Computed values

rVV10 predicts that Hf2ZrS2Se4 (space group C2/m, #12) has a V/N of 24.9 A^3/atom.

vdW-DF-cx+U predicts that LaPdSb (space group F-43m, #216) has a V/N of 25.8 A^3/atom.

SevenNet-0 (machine-learned potential) predicts that HgSc2Se2Te2 (space group C2, #5) (+3% biaxial strain in the (001) plane) has a V/N of 35.6 A^3/atom.

PBEsol gives Sc2InN3 (space group P-3m1, #164) (+1% uniaxial strain along [0001]) a V/N of 11.7 A^3/atom.